DFT results

crystal; symmetry; theory; formation energy [eV per atom]
rhombohedral Al4Zr3C6; R-3m, #166; PBEsol; -0.49